DFT results

- HfN [Fm-3m, no. 225], isolated [110] wire in vacuum, 0.6 nm in diameter,, Hf4N4 per period, 8 atoms in total: PBEsol on rescaled r²SCAN geometries density of states at the Fermi level 0.198 states/(eV atom)
- Cu3Al [Pmmn, no. 59], isolated [100] wire in vacuum, 0.94 nm in diameter,, 24-atom periodic unit of composition Al6Cu18, a shorter than b: RPBE on rescaled r²SCAN geometries density of states at the Fermi level 0.338 states/(eV atom)
- Al3Ir [P63/mmc, no. 194], unsupported (0001) film with a thickness of 1.16 nm, made, 9 atomic layers, Al termination on both faces, as-cut d12 = 1.32 Å to the mixed Al/Ir subsurface layer: r²SCAN (remark: magnetic here, unlike the bulk, perhaps spuriously) density of states at the Fermi level 0.201 states/(eV atom)
- RuAl [Pm-3m, no. 221], zirconium atoms randomly occupying aluminum lattice sites, c = 11.8/100 per lattice site, or 24% relative to Al sites only: LDA on PBEsol geometries density of states at the Fermi level 0.78 states/(eV atom)